| formula | symmetry | case | method | ω_log (r2SCAN, with any SOC correction) [meV] | London magnetic penetration depth of the defect-free crystal (r2SCAN plus any SOC correction) [nm] | coherence length ξ of the defect-free superconductor from r2SCAN, with any correction for spin-orbit interaction [nm] | superconducting gap variation across the Fermi surface (r2SCAN, SOC-corrected where applicable) [%] | product λ⟨ω²⟩ of EPC constant and mean square phonon frequency in r2SCAN, with any SOC correction [meV²] |
|---|---|---|---|---|---|---|---|---|
| TiMo2C2 | R-3m | spin-orbit: if heavy | r2SCAN | 26.9 | 44 | 29 | 36 | 1397 |
| Ti3Ru3AsP2 | P3 | spin-orbit: if heavy | r2SCAN | 14.1 | 157 | 2 | 25 | 665 |